Computed values

optB88-vdW//r2SCAN+rVV10 predicts that pentakis(dimethylamido)tantalum adsorbed on a full inhibitor layer of acetic acid (bound by AcOH + OH* → C2H3O2* + H2O; 3.4 per nm²) on a-SiO2 with an OH site density of 4.1 sites/nm² (1.45 nm² cell) (remark: not checked against measurements; one patch of a glass that a learned potential made; the slab has a lower form) has an adsorption energy of the intact molecule, negative when bound of -1.04 eV.
optB88-vdW//r2SCAN+rVV10 predicts that Mo(CO)6 adsorbed on a full inhibitor layer of butyltrihydroxysilane (bound by Si(nBu)(OH)3 → SiC4H11O3* + ½ H2; 5.4 per nm²), less one molecule per cell, on clean (110) surface of tungsten (1.48 nm² cell) (remark: not checked against measurements; the reference layer relaxed to a lower form) has an adsorption energy of the intact molecule, negative when bound of -0.77 eV.
r2SCAN+rVV10 predicts that tetrakis(tert-butoxo)hafnium adsorbed on bare Ru(0001) (1.57 nm² cell) has an adsorption energy of the intact molecule, negative when bound of -2.90 eV.
r2SCAN+rVV10 predicts that MoCl5 adsorbed on a full inhibitor layer of hexafluoroacetylacetone (enol) (bound by Hhfac + NH2* → C5HO2F6* + NH3; 1.7 per nm²), less one molecule per cell, on amorphous Si3N4 film surface with NH2 and NH site densities of 4.3 and 4.3 nm⁻², respectively (1.16 nm² cell) (remark: not checked against measurements; one patch of a glass that a learned potential made; the slab has a lower form) has an adsorption energy of the intact molecule, negative when bound of -1.26 eV.